First-principles data

- NbMo2HfS8 in P-6m2: DFT-LDA (remark: doubtful: it includes the strain energy of another functional's geometry) E_form -1.18 eV atom⁻¹
- SnSi3 in No. 8: SevenNet-0 (machine-learned potential) E_form 0.12 eV atom⁻¹
- Pb2ZnH6 in I4/mmm: DFT (PBEsol) E_form 0.34 eV atom⁻¹
- In5GaAlN7 in No. 160: MACE-MPA-0 (machine-learned potential) E_form -0.17 eV atom⁻¹